Compound, Case, Functional, Remark, Adsorption energy before reaction (negative if bound) [eV], Reaction energy (from the separated reactants to the separated products) [eV], "Reaction energy (from the separated reactants to the adsorbed products, before desorption) [eV]", Desorption energy of the gaseous product [eV]
H-covered Si(111), "reaction GaCl3(g) + H* → GaCl2* + HCl(g) (exchange with a surface group; the two bonds swap partners) at a surface Si atom, 1.15 nm² cell", r²SCAN+rVV10, not checked against measurements, -0.56, 0.24, -0.10, 0.34